Calculated properties

[DFT-PBEsol] trigonal KPtS6I in P-31m, No. 162: theoretical density = 3.736 g/cc, average nearest-neighbor distance = 2.533 Å, lattice parameter a = 6.175 Å, cell length c = 14.90 Å